Task: estimate the r2SCAN+rVV10 result for a single Bi atom adsorbed at the B step edge (triangular microfacet) of Al(111) (remark: this method missed its lab check on metal adatoms).
Answer: adsorption energy at the base of the step, with respect to an isolated atom (negative means binding) -3.186 eV

Task: estimate the r2SCAN+rVV10 result for the reaction Ga-O + NH3 → Ga-NH2 + H-O of one molecule with one Ga-O bond in non-crystalline InGaZnO4 (clean amorphous host at a representative Ga–O bond (1.84 Å), attacked Ga environment 4 O, leaving O environment 2 Ga + 1 Zn at 111° and 113° to the bond) (remark: a learned potential made the glass).
Answer: q_Bader(attacked Ga) 1.89 e and Bader effective charge of the departing O atom -1.28 e

Task: estimate the r2SCAN+rVV10 result for a surface N atom (bonded to 2 H and Al, and to Al of the adsorbate; donating 2 H bonds to N; level with the adsorbate-free surface's top heavy atom; one of 2 alike) beside the adsorbed product of the step N-AlMe(OiPr)* + N2H4 → N-Al(OiPr)(NHNH2)* + CH4 (earlier: AlMe2(OiPr) monomer binds at N-H and loses Me as CH4) on AlN(10-10), with one NH2 on each top Al and one H on each top N (coverage 1.08 per nm²) (remark: the product may have lower forms).
Answer: nitrogen–hydrogen bond length 1.02 Å, nitrogen–aluminum bond length 1.88 Å, distance from surface N to the bonded Al atom of the adsorbate 2.07 Å and shortest H···acceptor distance for H-bonds donated to N 2.11 Å

Task: estimate the ωB97M-V/SMD//B3LYP-D4 result for the aqueous cleavage of the Si-Si bond of Si(OH)3-SiH2BH3⁻ (a cluster model of boron-doped silicon) by water (in neat water with 3 additional explicit waters, associative route) (remark: this method missed its lab check).
Answer: Gibbs free energy of association of the separated reactants into the reactant complex at 25 °C 10.4 kJ mol⁻¹, Gibbs free energy of the first transition state (Si-O bond formation and 2 H transfers) relative to the separated reactants at 25 °C 112.4 kJ mol⁻¹, relative Gibbs energy of the intermediate adduct (25 °C, separated reactants taken as zero) 109.1 kJ mol⁻¹, ΔG‡ measured from the separated reactants at 25 °C (TS2: Si–Si scission and H transfer) 159.7 kJ mol⁻¹ and ΔG of the product complex vs. separated reactants (25 °C) -99.9 kJ mol⁻¹